{"formula": "antipolar orthorhombic (Pbca) HfO2 with W on 6.25% of the cation sites and compensating vacancies on 3.12% of the cation sites", "case": "stress-free, one quasi-random Hf29W2O64 cell", "xc": "r2SCAN+rVV10", "mean net Bader charge of W [e]": 3.12, "mean net Bader charge of Hf [e]": 2.73, "mean net Bader charge of O [e]": -1.33}
{"formula": "a random bcc W0.917Re0.083 alloy", "xc": "r²SCAN", "mean Bader charge per W atom [e]": 0.06, "mean Bader charge per Re atom [e]": -0.68}